r2SCAN run on rhombohedral Mg3 Mo1 O6 in R3, neutral O vacancy (VO), 9b lattice site, (x, y, z) = (0.05, 0.67, 0.28), O-rich chemical potential limit finished: energy of formation = 5.2 eV
r2SCAN+rVV10 run on Ca4GaN in Cmcm finished: minimum Ca–N interatomic distance = 2.30 Å, minimum Ca–Ga interatomic distance = 3.25 Å
r2SCAN with HSE06 band edges run on ZnRhF5 in C2/c, Zn on Rh's site (remark: further charges may be stable) finished: ZPL position for electron capture by a center of charge 0 = 2.12 eV, reorganization energy for electron capture by the q = 0 defect = 0.82 eV, mean energy of the phonons coupled to electron capture by a center of charge 0 = 65 meV, HR factor S, lower limit (e⁻ capture, charge state 0) = 12.6, classical NMP barrier (e⁻ capture, initial charge state 0) = 0.51 eV, peak emission energy E_em for electron capture at charge 0 (if radiative) = 1.30 eV
HSE06 run on Zn2Si2AsP3 in C2, (11-1) surface, ending in ZnP over SiP, from the bulk band edges finished: electron affinity χ = 3.8 eV
HSE06 run on monoclinic Ge3 S2 Se1 in P21/m, H interstitial (H_i) finished: charge-state transition level (-/+) referenced to the VBM = 0.48 eV, charge-state transition level (-/+) under the CBM = 0.42 eV
r2SCAN run on rhombohedral Ba4 O6 Zr1(01-12) in R-3c, half a layer of Ba termination above O finished: mean in-plane tensile surface stress = 0.5 N/m
r2SCAN run on orthorhombic Cu1 S3 Sm1 Sr1(001) in Pnma, half a layer of Sr termination above S finished: change in distance of the outermost Sr atoms from the slab midplane on relaxation = -0.53 Å
r2SCAN run on CuZn2AlSe4 in I-42m, (001) surface, ending in half a plane of Zn over 2 Se, from the bulk band edges finished: electron affinity χ = 3.6 eV
r2SCAN run on Mg0.875Cr0.125S in Fm-3m, statistically disordered mixed crystal finished: atomic volume = 18 Å3/atom
r2SCAN run on tetragonal Cu1 Mo1 Ti1(101) in P4/nmm, MoCu termination above Ti finished: mean in-plane tensile surface stress = 2.4 N/m
r2SCAN run on orthorhombic Al2 Sn2 Sr3 in Immm, neutral Sn vacancy (VSn), Sn-rich conditions finished: formation energy before relaxation = 3.07 eV
r2SCAN with HSE06 band edges run on trigonal Al1 Cu2 Ga1 O4 in P-3m1 finished: p-type doping limit above the VBM = -0.74 eV